Simulation summary

Sn2SiS4 [P21/c] by r2SCAN+rVV10 -> phonon cutoff frequency 561 1/cm, maximum longitudinal phonon frequency at the Gamma point 561 1/cm, average phonon frequency ⟨ω⟩ 213 1/cm, first-moment Debye temperature 408 K, largest frequency gap in the phonon band structure 95 1/cm, phonon zero-point energy EZP 39.6 meV per atom